When Al(111)/Sr₂Nb₅O₉(001), lattice match 2 is calculated with r²SCAN+rVV10, the interface separation energy is 1.07 J/m², the minimum interfacial distance is 1.98 Å and the interfacial contact potential is 1.15 eV.